formula & symmetry & theory & result \\
\hline
Mg$_{6}$RhBi$_{2}$ & P$\bar{6}$2m & r2SCAN & resistivity times mean free path along worst axis 19.1 ×10⁻¹⁶ Ω m² \\
YbMg$_{2}$Bi$_{2}$ & P$\bar{3}$m1 & r2SCAN+rVV10 & quadrupole coupling size (Bi) 51.0 MHz; highest NQR line (Bi) 8.50 MHz \\
Sc$_{4}$MgZnGa$_{2}$ & R$\bar{3}$m & r2SCAN & volume 19.3 Å³ per atom \\
Mg2In3TiS8 & R-3m & r2SCAN & bulk over shear modulus 2.78; longitudinal sound speed 5.41 km/s; transverse sound speed 2.67 km/s; mean sound speed 3.00 km/s; Debye temperature 319 K; minimum lattice thermal conductivity 0.76 W/(m K) \\
Gd2Mn3Sb4S12 & P-1 & r2SCAN & formation energy -1.01 eV per atom \\
Pr$_{2}$Mn$_{3}$Cu$_{9}$P$_{7}$ & P$\bar{6}$ & r2SCAN & net moment without 4f moments 4.8 μB per formula unit; magnetisation without 4f moments 0.18 T; spin polarisation at Fermi level percent without 4f moments 2 \\
C$_{10}$H$_{7}$BrN$_{2}$ & P2$_{1}$/c & r2SCAN+SOC & valence spin splitting 0.00 meV; valence spin splitting coefficient α 0.00 eV Å; conduction spin splitting 0.00 meV; conduction spin splitting coefficient α 0.00 eV Å \\
Ta$_{2}$W$_{2}$O$_{11}$ & R$\bar{3}$m & r2SCAN+rVV10 & mean Bader basin volume (Ta) 9.0 Å³; mean Bader basin volume (W) 11.3 Å³; mean Bader basin volume (O) 16.8 Å³ \\